## RbCO2N4 [C2/c]
a calculation of effective masses (r2SCAN on HSE06's structure, without spin-orbit coupling) results
remark: or more
electron mass in the heaviest direction: 50 mₑ
hole mass in the heaviest direction: 50 mₑ

## Ba2TiOF6 [Cc]
r2SCAN+U+rVV10 results
remark: or more
electron mass in the heaviest direction: 50 mₑ
hole mass in the heaviest direction: 50 mₑ